Q: What does r2SCAN give for hexagonal AlCrB₄ (P6/mmm)?
A: The density is 4.10 g/cm³, the energy above competing phases is 64 meV/atom, the cohesive energy is 5.47 eV/atom and the states at Fermi level is 0.29 per eV per atom.

Q: What does r²SCAN+rVV10 give for CsZr8Si8Sb4Te4 (Cmmm)?
A: The volume is 24 Å³ per atom.

Task: estimate the r2SCAN result for triclinic Ba₇Sr₆HgO₂₈ (P-1).
Answer: bulk modulus 71 GPa

Task: estimate the HSE06 result for rhombohedral Hf₂CaLi₂N₄ (R-3m).
Answer: calculated band gap 2.0 eV

Task: estimate the r2SCAN result for the (001) surface of Sc3Zr8WN12 (C2/m).
Answer: work function 2.1 eV

Task: estimate the r2SCAN result for orthorhombic InCdLiO₃ (Imm2).
Answer: volume 12 Å³ per atom

Q: What does HSE06 with spin-orbit coupling give for CuBe2GaTe4 (I-42m)?
A: The excess of the least direct gap over the band gap by HSE06 with spin-orbit coupling is 0.72 eV and the narrowing of HSE06's band gap by spin-orbit coupling is 0.26 eV.

Task: estimate the r²SCAN+rVV10 result for the (010) surface of monoclinic Al₂Hg₃Mg₂Li₂S₉ (Cm).
Answer: surface energy 0.6 J/m²